Calculated properties

[TASK] monoclinic As₂Cd(100) slab in P2₁/c, #14, d_slab = 9.6 Å: calculated band-gap energy = 1.23 eV [observed: bulk As2Cd (tetragonal, I4122): band gap 1.0 eV]
[GGA-PBEsol] monoclinic Al₂AuPt in P2₁/c, #14 (remark: doubtful: it relaxed to a cell whose proportions differ from the given one's by over 8%): ΔHf = -0.70 eV per atom
[r²SCAN] cubic BiC₂La₆Sb in Fm3̄m, #225: bulk elastic modulus = 66 GPa
[GGA-PBEsol] triclinic ordered AgInSe₀.₇₅S₁.₂₅ in P1, #1 (remark: doubtful: the gap is so narrow that the bands may be inverted): hole effective mass mh* harmonically averaged over directions = 0.133 m₀
[PET-MAD-S 1.6 (machine-learned potential)] monoclinic FN₂Sr₂ in C2/c, #15: G_VRH = 27.48 GPa, Hill Young's modulus EH = 70.30 GPa, Poisson's ratio νH in the Hill approximation = 0.279, longitudinal wave speed cL in a polycrystal = 4.668 km s⁻¹, aggregate shear-wave velocity VS = 2.585 km s⁻¹, Debye temperature from elastic wave velocities = 327.5 K
[r²SCAN] triclinic GeO₈TiZr₂ in P1, #1, neutral Ge on the Zr site (site 1 of 2), pure-element reservoirs, 36-atom supercell: energy of formation = 6.22 eV
[DSH] Cs2HfBrI5 in I4mm: calculated largest gap near EF = 4.213 eV, calculated highest occupied to lowest unoccupied eigenvalue gap = 4.213 eV
[r²SCAN] rhombohedral AuMg₄PdPt₂ in R3̄m, #166: unit cell dimension a = 4.489 angstrom, c = 22.02 angstrom, density = 10.25 g cm⁻³, mean nearest-neighbour (NN) spacing = 2.719 angstrom, shortest interatomic distance d_min = 2.711 angstrom